Computed values

We ran r²SCAN on r²SCAN+rVV10 geometries on a Hf atom (bonded to 4 I, and to 4 W of the surface) of intact adsorbed HfI4 on bare W(110) (coverage 0.88 per nm²) (remark: partly dissociated, with a bond stretched by over 18%) and found that its Q_Bader of Hf (ground state) is 1.36 e, its atoms-in-molecules (AIM) charge on Hf with the core vacancy present and its charge counted is 0.81 e and its adsorbate's uptake of Bader electrons in response to core ionisation (overstates the charge transfer) is 1.37.
We ran r²SCAN on r²SCAN+rVV10 geometries on a Hf atom (bonded to 4 F, and to 2 Cl of the surface) of intact adsorbed HfF4 on chlorine-passivated Si(100)-2×1 surface with a single Cl on every dimer atom (coverage 0.85 per nm²) (remark: at best metastable, as a reacted form is lower) and found that its Q_Bader of Hf (ground state) is 2.69 e.
We ran r²SCAN on r²SCAN+rVV10 geometries on a Hf atom (in C9H17HfN2O3; bonded to 2 N and 5 C, and to 2 O of the surface) of the adsorbed product of the step O-Hf(C5H5)(NMe2)2* + O3 → O-Hf(C5H5)(NMe2)(NMeCH2-OOOH)* (earlier: HfCp(NMe2)3 binds at O-H and loses NMe2 as HNMe2) on OH-terminated m-HfO₂(-111) (terminal OH: 2.3 nm⁻², bridging OH: 2.3 nm⁻²) (coverage 0.76 per nm²) (remark: the product may have lower forms) and found that its Q_Bader of Hf (ground state) is 2.37 e, its atoms-in-molecules (AIM) charge on Hf with the core vacancy present and its charge counted is 2.34 e and its adsorbate's uptake of Bader electrons in response to core ionisation (overstates the charge transfer) is 0.36.
When Hf on Ru's site at the top of the slip by 1/3[-12-10] on (10-10) in Ru (P63/mmc) is calculated with DFT (r2SCAN), the Bader charge of Hf at the site nearest the fault plane is 1.65 e, the nearest-neighbor distance of Hf on the site nearest the fault plane is 2.569 Å, the Q_Bader(Hf), far from the fault is 1.61 e, the nearest-neighbor distance of Hf far from the fault is 2.701 Å and the relaxation volume far from the fault is 6.3 Å3.
We ran r²SCAN on r²SCAN+rVV10 geometries on a Hf atom (in C3H7Cl2HfO; bonded to O and 2 Cl, and to 2 O of the surface) of the adsorbed product of the step O-HfCl3* + iPrOH → O-HfCl2(OiPr)* + HCl (earlier: HfCl4 binds at O-H and loses Cl as HCl) on α-cristobalite SiO₂(101) with 4.9 Q³ silanols/nm² (coverage 0.61 per nm²) (remark: the product may have lower forms) and found that its Q_Bader of Hf (ground state) is 2.50 e, its atoms-in-molecules (AIM) charge on Hf with the core vacancy present and its charge counted is 2.60 e and its adsorbate's uptake of Bader electrons in response to core ionisation (overstates the charge transfer) is 0.27.
When a fluorine–magnesium defect pair (F_O–Mg_Hf) in monoclinic ordered Hf₀.₅Zr₀.₅O₂ (Pc) (polar orthorhombic phase, Hf and Zr in alternate (001) planes, charge -1, on the O site with 2 Hf at 2.04 to 2.13 Å and 1 Zr at 2.17 Å, atom: Hf with 6 O at 2.02 to 2.23 Å and 1 F at 2.25 Å, 2.3 Å from the defect) is calculated with DFT (r2SCAN), the QTAIM atomic charge of Hf in the ground state is 2.66 e and the change in Hf Bader charge relative to the perfect crystal is 0.00 e.
We ran r²SCAN on r²SCAN+rVV10 geometries on a Hf atom (in Cl3Hf; bonded to 3 Cl, and to 3 O of the surface) of the adsorbed product of the step O-H* + HfCl4 → O-HfCl3* + HCl on hydroxylated hexagonal La2O3(0001), with 10.0 OH per nm² (coverage 0.83 per nm²) (remark: one of several forms of this termination; the surface is metastable, as it has a lower form; the product may have lower forms) and found that its Q_Bader of Hf (ground state) is 2.52 e.
We ran DFT (r2SCAN) on a Hf atom (bonded to 5 O at 2.06 to 2.27 Å and 2 W at 3.37 to 3.47 Å; 2.0 Å into the orthorhombic Hf0.5Zr0.5O2 from the electrode's outer plane that the polarization points towards) in a stack of orthorhombic Hf0.5Zr0.5O2 between W(001) electrodes (remark: one small model of the interface) and found that its topological (Bader) charge of Hf in the ground state is 2.23 e and its number of extra electrons on the core-ionised atom in bands within approximately 1 eV of the Fermi level is 0.48.
When a Hf atom (bonded to 5 O at 1.94 to 2.14 Å; 2.0 Å from the defect's centre; 3.2 Å into the monoclinic HfO2(010) from the electrode's outer plane) at an O vacancy (2.0 Å into the monoclinic HfO2(010) from the electrode's outer plane) in a stack of m-HfO₂(010) with TiN(001) top and bottom electrodes and 3.7 additional O atoms per nm² is calculated with DFT (r2SCAN) (remark: one small model of the interface; includes a wider rearrangement of the stack; atoms move off their sites; the defect has rebonded away from its first site), the topological (Bader) charge of Hf in the ground state is 2.69 e and the number of extra electrons on the core-ionised atom in bands within approximately 1 eV of the Fermi level is 0.34.
When a Hf atom (in Cl3Hf; bonded to 3 Cl, and to 3 O of the surface) of the adsorbed product of the step O-H* + HfCl4 → O-HfCl3* + HCl on (111) facet of MgO, hydroxylated to 13.1 bridging OH per nm² (coverage 1.09 per nm²) is calculated with r²SCAN on r²SCAN+rVV10 geometries (remark: the product may have lower forms), the Q_Bader of Hf (ground state) is 2.50 e, the atoms-in-molecules (AIM) charge on Hf with the core vacancy present and its charge counted is 2.56 e and the adsorbate's uptake of Bader electrons in response to core ionisation (overstates the charge transfer) is 0.42.
We ran DFT (r2SCAN) on Hf on Ir's site at the antiphase boundary on (110) in cubic AlIr (Pm-3m) (with a shift of 1/2[1-11], after sliding sideways from the ideal structure) and found that its Bader charge of Hf at the site nearest the fault plane is 1.28 e, its nearest-neighbor distance of Hf on the site nearest the fault plane is 2.716 Å, its Q_Bader(Hf), far from the fault is 1.29 e, its nearest-neighbor distance of Hf far from the fault is 2.716 Å and its relaxation volume far from the fault is 10.1 Å3.
We ran DFT (r2SCAN) on a Hf atom (bonded to 6 O at 2.01 to 2.23 Å; 3.1 Å into the amorphous HfO2 from the electrode's outer plane) in a stack of amorphous HfO2 between Ru(0001) electrodes (remark: one small model of the interface; the stack has a lower, rebuilt form) and found that its topological (Bader) charge of Hf in the ground state is 2.70 e and its number of extra electrons on the core-ionised atom in bands within approximately 1 eV of the Fermi level is 0.20.
When a Hf atom (bonded to 7 O at 2.06 to 2.20 Å; 5.1 Å into the monoclinic HfO2(010) from the electrode's outer plane) in a stack of monoclinic HfO2(010) between W(110) electrodes is calculated with DFT (r2SCAN) (remark: one small model of the interface), the topological (Bader) charge of Hf in the ground state is 2.72 e.
When a nitrogen–nitrogen defect pair (N_O–N_O) in hafnon (hafnium(IV) silicate) (charge 0, atom: Hf with 2 N at 2.06 to 2.23 Å and 6 O at 2.08 to 2.40 Å, 2.1 Å from the defect) is calculated with DFT (r2SCAN), the QTAIM atomic charge of Hf in the ground state is 2.61 e and the change in Hf Bader charge relative to the perfect crystal is -0.13 e.
When a Hf atom (in C3H9HfO3; bonded to 3 O, and to 3 O of the surface) of the adsorbed product of the step O-H* + Hf(OMe)4 → O-Hf(OMe)3* + MeOH on hydroxyl-terminated α-Al₂O₃(0001) at a bridging OH coverage of 15.3 nm⁻² (coverage 0.73 per nm²) is calculated with r²SCAN on r²SCAN+rVV10 geometries (remark: the product may have lower forms), the Q_Bader of Hf (ground state) is 2.64 e, the atoms-in-molecules (AIM) charge on Hf with the core vacancy present and its charge counted is 2.78 e and the adsorbate's uptake of Bader electrons in response to core ionisation (overstates the charge transfer) is 0.34.
We ran DFT (r2SCAN) on a Hf atom (bonded to 7 O at 2.06 to 2.27 Å; 5.5 Å into the amorphous HfO2 from the electrode's outer plane) in a stack of Pt(111)/a-HfO₂/Pt(111) (remark: one small model of the interface; the stack has a lower, rebuilt form) and found that its topological (Bader) charge of Hf in the ground state is 2.73 e and its number of extra electrons on the core-ionised atom in bands within approximately 1 eV of the Fermi level is 0.01.
We ran r²SCAN+rVV10 on Hf adatom on a free-standing 1T-PtSe₂ monolayer with a nearest-neighbour Se divacancy across the layer, one vacancy in the top and one in the bottom face (where it lands) and found that its Bader partial charge of hafnium is 1.95 e, its d_min(Hf–Pt) is 2.43 Å and its d_min(Hf–Se) is 2.54 Å.
We ran r²SCAN on r²SCAN+rVV10 geometries on a Hf atom (in C11H13Hf; bonded to 11 C, and to 2 O of the surface) of reacted HfCp2Me2 (split into C11H13Hf (on O) and CH3 (on Mo)) on half-monolayer (2×1) phase of O in triply coordinated sites on Mo(110) (coverage 0.89 per nm²) (remark: other products may be lower) and found that its Q_Bader of Hf (ground state) is 2.21 e, its atoms-in-molecules (AIM) charge on Hf with the core vacancy present and its charge counted is 2.06 e and its adsorbate's uptake of Bader electrons in response to core ionisation (overstates the charge transfer) is 0.67.